[OFR2] Ta3Mo5 [Imm2], +2% biaxial strain in the (100) plane: density of states within about 0.2 eV of the Fermi level = 0.536 states/eV per atom
[AK13] cubic CS2 [Pa-3], +1.6% biaxial strain in the (001) plane, other dimensions held: theoretical band gap = 3.90 eV